At the MACE-MPA-0 (machine-learned potential) level, ZrFeRhGa [F-43m] shows a longitudinal speed of sound in a polycrystal of 5.307 km/s, a transverse speed of sound in a polycrystal of 2.710 km/s and an elastic Debye temperature of 366.0 K. At the MACE-MPA-0 (machine-learned potential) level, V3NiN [Pm-3m] (same cell size and shape as V3PtN) shows a longitudinal speed of sound in a polycrystal of 6.947 km/s, a transverse speed of sound in a polycrystal of 3.643 km/s and an elastic Debye temperature of 528.0 K. According to PET-OMat-S (machine-learned potential), ordered In0.2Al0.4Ga0.4Sb [P1] has a longitudinal speed of sound in a polycrystal of 3.972 km/s, a transverse speed of sound in a polycrystal of 2.268 km/s and an elastic Debye temperature of 238.0 K. At the PBEsol level, V2W3O12 [Pbcn] shows a longitudinal speed of sound in a polycrystal of 4.694 km/s, a transverse speed of sound in a polycrystal of 2.606 km/s and an elastic Debye temperature of 338.5 K. According to EAM (force field), AlMo3 [Fm-3m] has a longitudinal speed of sound in a polycrystal of 5.818 km/s, a transverse speed of sound in a polycrystal of 3.057 km/s and an elastic Debye temperature of 401.8 K. According to PBEsol, AgNi [P4/mmm] has a longitudinal speed of sound in a polycrystal of 4.741 km/s, a transverse speed of sound in a polycrystal of 2.283 km/s and an elastic Debye temperature of 321.3 K. According to HSE12s, KHgCl3 [Pm-3m] has a longitudinal speed of sound in a polycrystal of 3.504 km/s, a transverse speed of sound in a polycrystal of 1.655 km/s and an elastic Debye temperature of 179.9 K. According to PET-MAD-S 1.6 (machine-learned potential), rock-salt yttrium phosphide has a longitudinal speed of sound in a polycrystal of 6.094 km/s, a transverse speed of sound in a polycrystal of 3.717 km/s and an elastic Debye temperature of 429.7 K.